Calculated properties

| Formula | Symmetry | System | Functional | Remark | Mean distance from the Cd site to its first shell of neighbours [Å] |
|---|---|---|---|---|---|
| Cd2SnGeO6 | R3 | in the Zn2SnGeO6 lattice | GGA-PBE | doubtful: the result may have an error that comes from the set-up or the analysis | 2.213 |